2H-moly disulfide (P6_3/mmc, no. 194), Ta atom occupying a Mo lattice site by r²SCAN+rVV10 with HSE06 band edges (remark: a further charge may be stable; this method missed its lab check) → most positive stable charge state 0.00 e, lowest stable defect charge state -1 e
3C-carborundum, Ba atom occupying a Si lattice site by DD-RSH-CAM → most positive stable charge state 2 e, lowest stable defect charge state -1 e
orthorhombic ordered Hf0.5Zr0.5O2 (Cmmm, no. 65), Na atom occupying a Zr lattice site by HSE06 hybrid DFT → most positive stable charge state 1 e, lowest stable defect charge state -3 e